## amorphous Ga2O3, O atom (bonded to 4 Ga; 2.96 Å from the defect) at an O vacancy holding one H (charge -1; as H on metal; the missing O was bonded to 3 Ga; nearest metals Ga at 1.7 Å, Ga at 1.9 Å, Ga at 2.2 Å, Ga at 2.7 Å and Ga at 3.2 Å)
HSE06 on r2SCAN geometries results
remark: such values missed their lab check; a learned potential made the glass; metals trap two of the electrons, and in HSE06 such forms are almost never as stable as charge +1; the sign means little, as η is near 1
¹⁷O quadrupole coupling C_Q (eQV_zz/h): 2.17 MHz

## O vacancy with added H and OH near the interface of amorphous SiO2 on amorphous InGaZnO4 (model 2), 1.7 Å from interface 1 on the amorphous SiO2 side
r2SCAN results
remark: one site in one model; includes a wider rearrangement of the stack; a lower structure may be missing; not checked against measurements
binding energy (positive if bound) relative to a free H atom and a free OH radical (Fermi level at the VBM of amorphous InGaZnO4): 5.43 eV
binding energy (positive if bound) relative to a free H atom and a free OH radical (Fermi level at mid-gap of amorphous InGaZnO4): 6.94 eV

## amorphous InGaZnO4 of low density (5.24 g/cm³), Ga atom (bonded to 4 O; 3.65 Å from the defect) at an O vacancy (charge 0; the missing O was bonded to 2 Ga and 1 Zn; nearest metals Zn at 1.4 Å, Ga at 1.7 Å, Ga at 2.8 Å, Ga at 3.6 Å and In at 3.7 Å)
LAK on r2SCAN geometries results
remark: such values missed their lab check; a learned potential made the glass
⁷¹Ga C_Q: 15.0 MHz

## CH2CHCH adsorbed on Si-terminated NiSi2(111)
rev-vdW-DF2 results
shortest C-Si distance (adsorbate C, surface Si): 1.88 Å
length of the longest C-H bond within the adsorbed species: 1.11 Å
longest C–C bond in the adsorbed species: 1.51 Å

## gaseous Si(OH)(OEt)2, name: diethoxo(hydroxo)silicon
PBE0-D3(BJ)//ωB97X-D3(BJ) results
remark: not checked against measurements
vertical ionization energy: 7.63 eV
adiabatic IP: 6.13 eV
EA_v: 0.38 eV
adiabatic EA: 1.31 eV
negative-ion vertical detachment energy: 2.29 eV

## dissociation of adsorbed SiFI3 into adsorbed SiFI2 and an adsorbed I atom on Si-terminated MnP-type RhSi(011) (axes b < a < c)
optB88-vdW//rev-vdW-DF2 results
remark: the same calculation in rev-vdW-DF2 missed its lab check; no saddle, as the path falls straight to the products; the top lies below the separated reactants or products
maximum energy along the proposed reaction path, relative to the adsorbed reactant: -0.04 eV
apparent activation energy along the proposed path, relative to the reactant in the gas phase: -1.01 eV

## Mo(CH3C(O)CHC(CH2)O)(acac) adsorbed on Mo(321), acac: acetylacetonate
rev-vdW-DF2 results
shortest Mo_ads–Mo_surf distance: 2.59 Å
shortest C-Mo distance (adsorbate C, surface Mo): 2.29 Å
shortest O-Mo distance (adsorbate O, surface Mo): 2.06 Å
longest C–C bond in the adsorbed species: 1.53 Å
length of the longest Mo-O bond within the adsorbed species: 2.10 Å
length of the longest C-O bond within the adsorbed species: 1.43 Å

## reaction Ru(C2H5)Cp(CO)2* → Ru(cyclo[CCHCHCHCH])(C2H5)(CO)2* + H* on Ru(0001)
r2SCAN+rVV10//rev-vdW-DF2 results
remark: this method puts whole depositions too far uphill; a ligand is bound by another atom than usual
energy of reaction with all species adsorbed separately: -1.75 eV

## m-ZrO2 (space group P21/c) with substitutional Sc at 6.25% of cation sites and F at 3.12% of anion sites, unstressed, disorder represented by a single Zr30Sc2O62F2 quasirandom cell
LDA results
remark: not checked against measurements
minimum pseudocubic lattice parameter: 5.090 Å
intermediate axis length of the pseudocubic unit cell: 5.168 Å
longest pseudocubic lattice constant: 5.247 Å

## β-Si3N4(0001) (NH2: 6.0 nm⁻², NH: 6.0 nm⁻²), gain peak (mostly the scissor of NH2 bonded to Si) in the infrared difference spectrum (after less before, reacting groups only, field normal to the surface, 20 cm-1 line width) of the step N-H* + MoCl5 → N-MoCl4* + HCl, cell area 1.5 nm²
r2SCAN+rVV10 results
remark: not checked against measurements; the product may have lower forms
infrared intensity per cell of a single line as high as the gain peak: 94 km/mol

## V_O with added N near the a-HfO2/a-InGa3Zn2O8 interface, 1.0 Å from interface 1 on the amorphous HfO2 side
TASK results
remark: one site in one model; a metastable level in HSE06; the same calculation in HSE06 missed its lab check
(0/-1) charge transition level above the VBM of amorphous InGa3Zn2O8: 1.19 eV

## R-type WSe2 homobilayer with AbA BcB stacking, with +2% biaxial strain applied, stacking notation starts at the bottom, capitals mark anions
HSE06 on r2SCAN+rVV10 geometries results
remark: not checked against measurements
energy difference between the two topmost valence bands at K: 57 meV
mean on-site electrostatic potential of the top layer with respect to that of the bottom layer: -50.1 mV

## amorphous oxide with a metal composition of In:Ga:Zn = 2:2:1, O atom (bonded to 1 Ga and 2 Zn; 3.76 Å from the defect) at interstitial H (charge +1; as a hydroxyl; nearest metals Zn at 2.4 Å, In at 2.4 Å, Zn at 2.6 Å, Ga at 2.7 Å and Zn at 2.9 Å)
r2SCAN results
remark: such values missed their lab check; a learned potential made the glass
¹⁷O quadrupole coupling C_Q (eQV_zz/h): 3.14 MHz
quadrupole asymmetry parameter η: 0.66

## reaction RhOI⁺(g) → RhO(g) + I⁺(g)
ωB97M-V//ωB97X-D3(BJ) results
remark: not checked against measurements; includes a large, rough spin-orbit shift; a ground state's spin is unsure
reaction energy for dissociation at 0 K: 3.30 eV

## (100) ScF3 at the fivefold site, ligand transfer F* + Hacac → acac* + HF, which hands acac to a top Sc atom (originally bonded to 5 F), 1.62 nm² surface cell
transition-state theory on RPBE//r2SCAN+rVV10 results
remark: r2SCAN+rVV10 missed its lab check on barriers; a higher saddle may lie on the way; a lower path may exist; the products lie above the transition state
log10 of the first-order rate constant in s⁻¹ for reaction of the adsorbed reactant at 150 °C: -3.5
log10 of the first-order rate constant in s⁻¹ for reaction of the adsorbed reactant at 250 °C: -0.5
log10 of the first-order rate constant in s⁻¹ for reaction of the adsorbed reactant at 350 °C: 1.5

## anatase polymorph of TiO2 doped substitutionally with 1 Ca (for Ti) and interstitially with 2 H per 8 formula units, lowest in energy of the arrangements tried, cell shape and volume relaxed, space group P1
r2SCAN+rVV10 results
remark: not checked against measurements
mean bond distance around Ti: 1.931 Å
minimum first-shell bond length R_min of Ti: 1.796 Å
effective co-ordination number of titanium: 5.5
largest Ti displacement magnitude u_max from ideal positions: 0.22 Å
mean bond distance around Ca: 2.307 Å
minimum first-shell bond length R_min of Ca: 2.233 Å